Calculated properties

Task: estimate the r²SCAN on HSE06 geometries result for the nitrogen–germanium complex (NO–GeZr) in baddeleyite (zirconium oxide) (charge 0, spin 1/2, on the O site with 3 Zr at a mean 2.09 Å, about C1 symmetry, nucleus: Zr with 6 O at 2.03 to 2.27 Å and 1 N at 2.28 Å, 2.28 Å from the atom with the most spin) (remark: this charge is never the stable one; the isotropic part lacks core polarization; in a test radical the isotropic part was over 25% off the all-electron value).
Answer: Zr-91 spin-dipolar hyperfine constant A_dip (A∥ = A_iso + 2A_dip) 0.92 MHz